Simulation summary

orthorhombic Bi<sub>2</sub>SbAu<sub>3</sub>F<sub>18</sub> (space group Immm) | PBEsol (remark: doubtful: the cell and its end members may not have kept one structure) | ΔE<sub>mix</sub> vs. Fm-3m SbAuF<sub>6</sub> and Fm-3m BiAuF<sub>6</sub> -36.85 meV per atom